Simulation summary

Crystal  Space group  Case  Method  Remark  Result  measured
Nb6PdRh  Pm-3, #200  -  PBEsol+DMFT  -  largest persistent d-electron local moment in the paramagnet 0.111 μ_B; largest instantaneous d-shell magnetic moment 1.744 μ_B; quasiparticle mass renormalization 1.133  -
ceria (CeO2)  -  [001], [110] shear strain component = +4.5%  r2SCAN+D3(BJ)  -  ε(0) 27  unstrained CeO2 (Fm-3m): static permittivity 22 (ceramic)
Al2AuZn3  R-3m  -  DFT (r2SCAN)  -  E_f 0.1 eV atom⁻¹  -
Cs2SeSO5  P1, #1  -  TM  -  cell volume per atom 23 Å³/atom  -
Cs4RbCuO2S  P4/mmm, #123  -  r2SCAN+D4  -  CBM effective mass 0.59 m0  -
Ge3Sn3Se2Te4  C2/m, #12  -  DFT (PBEsol)  -  computed VBM–CBM gap 0.0 eV  -
YNbN2  P6_3/mmc, #194  +3% isotropic strain within the (0001) plane  DFT (r2SCAN)  -  E(ε) − E(0) 34.18 meV atom⁻¹; average in-plane normal stress (+ tensile, − compressive) 14.40 GPa  -
Ba2Sn3O8  C2/m  +1.5% biaxial strain in the (001) plane, other dimensions held  HISS  -  lowest optical phonon frequency at Γ (imaginary shown as negative) 100.4 cm^-1  -
K2HfTeO6  Fm-3m  +2.4% uniaxial strain along [001], other dimensions held  DFT (r2SCAN)  -  mean nearest-neighbour (NN) spacing 2.131 Å; shortest bond length from O to its first coordination sphere 1.929 Å; longest center-to-vertex distance in the O coordination polyhedron 2.140 Å  -
HfGeSe4  I41/a  -1.2% uniaxial strain along [100]  hybrid DFT (HSE06)  -  computed VBM–CBM gap 0.0 eV  -
Sr2PtO4  Cmmm, #65  using the Ca2PtO4 cell parameters  B1WC  -  computed VBM–CBM gap 2.3 eV  -
SrCaS2O8  R-3  -  DFT (PBEsol)  -  harmonic average of the effective mass of holes over crystal directions 2.736 m0; G_H 26.32 GPa; Young's modulus (Voigt–Reuss–Hill average) 68.29 GPa; elastic modulus C11 95.31 GPa; elastic modulus C12 49.19 GPa  -
Li2CrO2  P-3m1, #164  -  MACE-MPA-0 (machine-learned potential)  not the ground state  G_H 30.15 GPa; Young's modulus (Voigt–Reuss–Hill average) 80.73 GPa; elastic modulus C11 181.7 GPa; elastic modulus C12 51.17 GPa; elastic modulus C13 34.37 GPa; elastic modulus C33 152.8 GPa  -
Mg2TiGeO6  C2/m, #12  using the Mg2SiGeO6 cell parameters  r2SCAN+D3(BJ)-ATM  -  mean clamped-ion dielectric constant 4.357; zero-frequency electronic refractive index (directional average) 2.087  -
Ca3Ag2Zn  P2/m  -  hybrid DFT (HSE06)  -  computed VBM–CBM gap 0.0 eV  -
CaAuAg  Imm2, #44  -  DFT (PBEsol)  -  θ_D from the mean sound velocity 173.8 K  -
CaMgVI6  P312  +2% biaxial strain in the (0001) plane, other dimensions held  MACE-MPA-0+D3(BJ) (machine-learned potential)  -  E(ε) − E(0) 4.764 meV atom⁻¹; average in-plane normal stress (+ tensile, − compressive) 1.004 GPa  -
Sn2GePb5  Cmm2, #35  +3% isotropic strain within the (001) plane  MS-PBEl  -  D(E) averaged from about 0.2 eV below to about 0.2 eV above E_F 0.234 states/eV per atom  -
Sc6Ru2Li3Ag  I4mm, #107  -  PET-OMat-S (machine-learned potential)  -  polycrystalline transverse sound velocity 2.427 km s⁻¹; θ_D from the mean sound velocity 297.4 K  -
MoAuZn  P4mm, #99  -  hybrid DFT (HSE06)  -  elastic modulus C33 202.4 GPa; elastic modulus C44 65.88 GPa; polycrystalline Poisson's ratio ν (Hill average) 0.359; aggregate compressional wave velocity V_P 4.266 km s⁻¹; polycrystalline transverse sound velocity 2.002 km s⁻¹; θ_D from the mean sound velocity 268.7 K  -
ordered Hf0.5Zr0.5O2  Cmmm, #65  +1.5% isotropic strain within the (100) plane  DFT (PBEsol)  -  computed VBM–CBM gap 3.6 eV  -
CaRhCoP2  I-4m2, #119  -  MACE-MPA-0 (machine-learned potential)  -  E_f -0.9 eV atom⁻¹  -
GdSnO  P4/nmm, #129  -  DFT (r2SCAN)  -  polycrystalline transverse sound velocity 1.981 km s⁻¹; θ_D from the mean sound velocity 239.9 K  -
MgSiF6  Fm-3m, #225  -  SCAN+rVV10  doubtful  harmonic average of the effective mass of holes over crystal directions 2.679 m0  -